Computed values

wurtzite AlN (P63mc), Zr on Al's site next to a vacancy of Al, charge -1, spin 1/2, about C1 symmetry, nucleus: Al with 4 N at 1.86 to 1.89 Å, 1.89 Å from the atom with the most spin by HSE06 hybrid DFT (remark: the sign means little, as η is near 1) -> ²⁷Al quadrupolar coupling constant -4.37 MHz, η_EFG 0.98
theta-alumina (C2/m, #12), hafnium–hafnium complex (Hf(Al)–Hf(Al)), charge +1, spin 1/2, on the Al site with 6 O at a mean 1.93 Å and the Al site with 6 O at a mean 1.93 Å, about Cs symmetry, nucleus: Al with 6 O at 1.83 to 2.05 Å, 3.15 Å from the atom with the most spin by PBEsol on HSE06 geometries -> ²⁷Al quadrupolar coupling constant 5.13 MHz, net unpaired spin inside the atomic Voronoi polyhedron 0.002 electrons